* aluminum nitride, nearest-neighbor Ge_{Al}–Li_{Al} pair, charge state -1: r2SCAN meta-GGA (remark: such values missed their lab check) initial-state N 1s binding-energy shift from the perfect crystal (one atom 1.2 Å from the defect's centre) -0.56 eV, initial-state N 1s binding-energy shift from the perfect crystal (one atom 2.1 Å from the defect's centre) 0.39 eV, initial-state N 1s binding-energy shift from the perfect crystal (mean over 2 atoms 2.5 Å from the defect's centre) -1.64 eV, initial-state N 1s binding-energy shift from the perfect crystal (mean over 2 atoms 3.0 Å from the defect's centre) 0.46 eV, initial-state N 1s binding-energy shift from the perfect crystal (one atom 3.4 Å from the defect's centre) -1.57 eV
* BN (F-43m), Fe on B's site, charge +1: r2SCAN meta-GGA (remark: such values missed their lab check) initial-state N 1s binding-energy shift from the perfect crystal (mean over 4 atoms 1.7 Å from the defect's centre) 1.25 eV
* wurtzite GaN (P63mc), Ca on Ga's site next to a vacancy of N, charge 0: r2SCAN meta-GGA (remark: such values missed their lab check) initial-state N 1s binding-energy shift from the perfect crystal (mean over 2 atoms 2.7 Å from the defect's centre, the lower in value of 2 sorts there) -1.01 eV, initial-state N 1s binding-energy shift from the perfect crystal (one atom 2.7 Å from the defect's centre, the higher in value of 2 sorts there) -0.93 eV, initial-state N 1s binding-energy shift from the perfect crystal (one atom 2.9 Å from the defect's centre) 0.40 eV, initial-state N 1s binding-energy shift from the perfect crystal (mean over 4 atoms 3.3 Å from the defect's centre) 0.25 eV, initial-state N 1s binding-energy shift from the perfect crystal (mean over 2 atoms 3.7 Å from the defect's centre) 0.23 eV